Calculated properties

According to PBEsol+D3(BJ), CGe2Pb3Si2 [Cm] (remark: doubtful: it includes the strain energy of another functional's geometry) has a mixing energy relative to CGe$_2$Si$_5$ and CGe$_2$Pb$_5$ in the I$\bar{4}$2m structure of 120.9 meV/atom. According to TPSS, CGe$_2$Pb$_2$Si$_3$ [C2] (remark: doubtful: it includes the strain energy of another functional's geometry) has a mixing energy relative to CGe$_2$Si$_5$ and CGe$_2$Pb$_5$ in the I$\bar{4}$2m structure of 82.28 meV/atom.